Simulation summary

DFT-r2SCAN run on orthorhombic VCu2KS4 in Ama2, orthorhombic finished: electron mass parallel to the c-axis = 2.6 mₑ, electron effective mass along [010] = 5.3 mₑ, electron effective mass along the a axis = 12 mₑ
DFT-r2SCAN run on orthorhombic SrNpP2O8 in Cmce, orthorhombic finished: electron effective mass along the a axis = 8.5 mₑ, electron effective mass along [010] = 10 mₑ
DFT-r2SCAN run on monoclinic copper phosphate (Cu3(PO4)2) in P2_1/c, monoclinic finished: m_e* at 6° from a = 9.8 mₑ, electron mass 6° off the ab-plane normal = 25 mₑ, electron effective mass along [010] = 46 mₑ
r2SCAN+rVV10 run on orthorhombic Cd2Cs3Cl4F3 in Imm2, orthorhombic finished: electron mass parallel to the c-axis = 0.37 mₑ, electron effective mass along the a axis = 0.52 mₑ, electron effective mass along [010] = 0.67 mₑ